First-principles data

At the transition-state theory on rev-vdW-DF2//r2SCAN+rVV10 level, bis(2,4-dimethylpentadienyl)ruthenium adsorbed on a full inhibitor layer of bis(dimethylamino)dimethylsilane (bound by SiMe2(NMe2)2 + H* → SiC4H12N* + C2H7N; 0.7 per nm²) on amorphous SiO2 with a methylated surface, used as a model of SiOCH, having 2.8 Si-CH3 and 1.4 OH per square nanometer (in-plane cell area 1.45 nm²) (remark: not checked against measurements; one patch of a glass that a learned potential made; the slab may have a lower form; with estimated vibrations) shows a log10 of the rate constant of molecular desorption in s⁻¹ (150 °C) of 12.5.